Calculated properties

Crystal; Space group; Case; measured; Theory; Remark; Result
Ti7Sn4; R-3m; -; -; r2SCAN+D3(BJ)-ATM; -; average volume per atom 19 Å^3/atom
V7Al; Cmmm; neutral Al vacancy (Vac_Al), 32-atom cell; -; r2SCAN+rVV10; -; near-Fermi-level density of states (DOS, window half-width ≈ 0.4 eV) 1.190 states/eV per atom
NdIrSi3; I4mm; -; -; rVV10+U; -; "near-Fermi-level density of states (DOS, window half-width ≈ 0.2 eV) 0.301 states/eV per atom; degree of spin polarisation around E_F 2.98 %; largest atomic spin magnetic moment 2.900 Bohr magnetons"
MgLa2; P4/mmm; (110) facet, 10.6 Å film; -; DFT-r2SCAN; -; "mean nearest-neighbour (NN) spacing 3.401 Å; height difference between the highest and lowest nuclei in the film 8.345 Å; shortest interatomic distance d_min 3.354 Å"
LaTi2Rh2; I4/mmm; (100) facet, 8.5 Å film; -; WC; -; near-Fermi-level density of states (DOS, window half-width ≈ 0.2 eV) 1.337 states/eV per atom
In2Ga3AlP6; Pm; Pb on the Ga site (PbGa) (site 2 of 3), 1 in 6; -; DFT-r2SCAN; -; "unit cell dimension a 6.981 Å; b-axis lattice constant 3.999 Å; lattice constant c 9.820 Å; mean dopant-site bond length (CN = 4) 2.674 Å; per-atom volume change ΔV/V_0 3.660 %"
dihafnium nitride (Hf2N); Pnnm; (001) facet, 8.0 Å film; -; DFT-HSE06; doubtful: it includes the strain energy of another functional's geometry; specific surface energy 2.5 J/m²
VNiGa; I4mm; -; -; DFT-r2SCAN; -; "unit cell dimension a 2.676 Å; lattice constant c 10.38 Å"
TiTaMo2; Cmcm; (001) facet, 6.7 Å film; -; r2SCAN+SOC; -; near-Fermi-level density of states (DOS, window half-width ≈ 0.2 eV) 0.980 states/eV per atom
MnAu3; P6_3/mmc; (0001) facet, 11.7 Å film; -; DFT-PBEsol; "not the ground state; doubtful"; degree of spin polarisation around E_F -37.04 %
Hf3Rh2Co; P4/mmm; Ir on the Rh site (IrRh), 12.5% Ir; -; PBEsol+DMFT; doubtful: the result may owe much to the strain of another method's geometry; "largest screened d-shell local moment in the paramagnetic phase 0.439 Bohr magnetons; maximum instantaneous local moment of a d shell 1.464 Bohr magnetons"
ordered Cs0.5Li0.5I; P4/nmm; -; -; DFT-r2SCAN; -; reciprocal of the direction-averaged inverse hole effective mass 0.684 m_0
LiDySe2; R-3m; (11-20) facet, 4.0 Å film; -; EV93; -; theoretical bandgap 0.3 eV
ScInAl; P-6m2; (11-20) facet, 7.0 Å film; -; N12; doubtful; near-Fermi-level density of states (DOS, window half-width ≈ 0.2 eV) 0.748 states/eV per atom
half-Heusler VRuSb; -; (110) facet, 8.4 Å film; -; DFT-r2SCAN; -; specific surface energy 1.8 J/m²
fluorite-type neptunium dihydride; -; (111) facet, 14.8 Å film; -; PBEsol+SOC; not the ground state; electron work function 3.3 eV
Li3VOF5; P1; Cr on the vanadium site (Cr_V), 1 in 4; -; DD-RSH-CAM; -; "theoretical E_gap (HOMO-LUMO) 7.901 eV; total spin moment m_s of the cell 5 Bohr magnetons; largest atomic spin magnetic moment 2.319 Bohr magnetons"
ZrCuSi2; P4/nmm; (100) facet, 5.5 Å film; -; DFT-PBEsol; -; electron work function 4.3 eV
ordered Sn0.5Ge0.5Se2; C2/c; -; -; DFT-r2SCAN; doubtful: it includes the strain energy of another functional's geometry; ΔH_f -0.3 eV atom⁻¹
SrAuBi; P-6m2; (11-20) surface, 11.9 Å film; -; DFT-r2SCAN; -; near-Fermi-level density of states (DOS, window half-width ≈ 0.2 eV) 0.276 states/eV per atom
Pt2Ge; P31m; Ni on the Pt site (NiPt) (11-fold site), 1 in 18; -; DFT-PBEsol; -; near-Fermi-level density of states (DOS, window half-width ≈ 0.4 eV) 0.250 states/eV per atom
ordered Mg0.25Cd0.25Zn0.5Se0.25S0.75; Cm; -; -; MACE-MPA-0 (machine-learned potential); -; "Hill-averaged shear modulus G_H 21.94 GPa; Hill-averaged Young's modulus 58.21 GPa; highest zone-center phonon frequency of the computed cell 347.1 cm-1; energy relative to the composition-weighted average of MgCdZn2S4 and MgCdZn2Se4 in their R3m forms 21.76 meV per atom; ν (Hill average) 0.327; longitudinal sound velocity v_l (polycrystalline) 4.650 km/s"
LiInI4O12; P-1; 2D slab, 2 layers; -; r2SCAN+D3(BJ)-ATM; -; electron affinity (EA) 3.4 eV
ordered Ge0.5Sn0.5S0.5Te0.5; Cm; -; -; PET-OMAD-S (machine-learned potential); -; average volume per atom 25 Å^3/atom
ordered Mg0.5Cd0.5Se0.5Te0.5; Cc; (010) facet, 4.4 Å film; -; DFT-PBEsol; -; theoretical bandgap 2.5 eV
Cu4In4TeSe3S4; P1; -; -; DFT-HSE06; doubtful: the k-mesh, or the interpolation on it, may be too coarse; energy relative to the composition-weighted average of CuInSeS and CuInTeS in their P1 forms 7.902 meV per atom
MgPt3O8; R-3m; -; -; DFT (LDA); without LO-TO splitting; highest-frequency Γ mode without LO–TO splitting 627 cm-1
Hf2ZrCo4Si4; Immm; neutral H interstitial, 33-atom cell; -; HSEsol; -; near-Fermi-level density of states (DOS, window half-width ≈ 0.4 eV) 0.395 states/eV per atom
HfO2; Pmn21; (100) surface, 6.8 Å film; bulk HfO2 (phase not stated): smallest direct gap 5.9 eV; DFT-HSE06; doubtful: two programs disagree under PBEsol; theoretical smallest direct gap 5.063 eV
Pd3Cu2; I4/mmm; -; -; DFT-HSE06; -; average volume per atom 14 Å^3/atom
TiCu2Al; Fm-3m; In substituting for Al, 1 in 8; -; DFT-r2SCAN; -; "unit cell dimension a 6.012 Å; mean dopant-site bond length (CN = 8) 2.684 Å; per-atom volume change ΔV/V_0 1.434 %"
Nb4Co3Rh; Fmm2; -; -; SevenNet-l3i5 (machine-learned potential); -; highest zone-center phonon frequency of the computed cell 208.3 cm-1